First-principles data

In₃AlSe₄ [P1]; r2SCAN+D3(BJ) (remark: doubtful: the cell and its end members may not have kept one structure); alloy formation enthalpy from the C2/m parent compounds InSe and AlSe: -2.978 meV/atom